[transition-state theory on optB88-vdW//r2SCAN+rVV10] clean (111) facet of Cu, reaction HfCl4 → HfCl3* + Cl*, 0.88 nm² cell, gas at 10 Pa (remark: r2SCAN+rVV10 missed its lab check on sticking probabilities): Arrhenius activation energy of the surface reaction starting from the adsorbed state at 250 °C = 0.08 eV, log10 of the first-order rate constant for reaction of the adsorbed species, in s⁻¹, at 250 °C = 12.1, log10 of the rate constant of the reverse reaction in s⁻¹ at 250 °C = 11.6, log10 of forward reaction events per site per second at 250 °C, disregarding the reverse reaction = 4.1
[r2SCAN meta-GGA] amorphous InGaZnO4, O atom (bonded to 1 In, 1 Ga and 2 Zn; 3.34 Å from the defect) at an O vacancy (charge +2; the missing O was bonded to 1 Ga and 2 Zn; nearest metals Zn at 2.3 Å, Zn at 3.0 Å, Ga at 3.4 Å, Zn at 3.5 Å and Ga at 3.6 Å) (remark: such values missed their lab check; a learned potential made the glass; includes a lasting rearrangement of the glass): ¹⁷O quadrupolar coupling constant C_Q = -2.45 MHz, quadrupole asymmetry parameter η = 0.69
[r2SCAN meta-GGA] Sn_Ni at the Σ5 (310)[001] STGB of CsCl-type NiAl, substituting for Ni 1.2 Å from the boundary plane, one solute atom per 0.78 nm² (remark: not checked against measurements): segregation energy relative to a substitutional site in bulk NiAl (negative = favorable segregation) = -1.82 eV
[PBEsol ΔSCF on r2SCAN+rVV10 geometries] surface-hydroxylated m-HfO2(-111) (2.3 OH_t and 2.3 OH_br per nm²), surface Hf atom (bonded to 6 O, and to O of the adsorbate; 1.6 Å below the adsorbate-free surface's top heavy atom; one of 2 alike) beside the adsorbed product of the step O-MoO2Cl* + H2O → O-MoO2(OH)* + HCl (earlier: MoO2Cl2 binds at O-H and loses Cl as HCl), coverage 0.76 per nm² (remark: its lab check passed, but had no case like this; the product may have lower forms; less sure for a transition metal in a compound): ΔEB(Hf 4f7/2) relative to the substrate line = 0.15 eV